With PBEsol, we obtain for rutile-structured TiO₂ with 2 aluminum substituted for titanium and 1 missing oxygen atom per 16 formula units (lowest arrangement found, (101) film clamped to the lattice of SnO2, space group P1) (remark: not checked against measurements; the rutile cell can't hold a distortion that may lower it; for one orientation of the dopants) a computed band gap of 2.27 eV.